First-principles data

We ran r2SCAN, without spin-orbit coupling, over all directions on AgGaOS [P21/c] and found that its electron effective mass m* is 0.32 m_e.

We ran r2SCAN+rVV10 on trigonal Mg₃BiSb [P3m1] and found that its density ρ is 5.02 g/cc, its decomposition energy (negative if stable) is 6 meV atom⁻¹ and its cohesive energy is 2.55 eV/atom.

When tetragonal K₂Na₂OBr₂ [I4/mmm] is calculated with r2SCAN+rVV10, the magnetization M is 0.00 μB per atom.

We ran a fit to the RPA's screening (on r2SCAN's bands) on tetragonal Bi₂O₂Se [I4/mmm] and found that its inverse screening length is 1.29 Å⁻¹.